Calculated properties

| Crystal | System | Functional | Remark | Core-level In 3d binding-energy shift (relative to its element's mean in the defect-free film) [eV] |
|---|---|---|---|---|
| low-density amorphous InGaZnO4 (5.53 g/cm³) | In atom (with a share of the trapped electrons; neighbours O at 2.15, 2.15, 2.27 and 2.45 Å; nearest metal In at 2.97 Å; 3.25 Å from the defect) at interstitial H (charge -1; as a hydroxyl; nearest metals Ga at 2.4 Å, In at 2.6 Å, In at 2.7 Å, Ga at 2.7 Å and Ga at 2.9 Å) | HSE06 ΔSCF on r2SCAN geometries | not checked against measurements; a learned potential made the glass; metals trap two of the electrons, and in HSE06 such forms are almost never as stable as charge +1; without the cell's charged background, about 0.2 eV higher per unit of positive charge | -0.65 |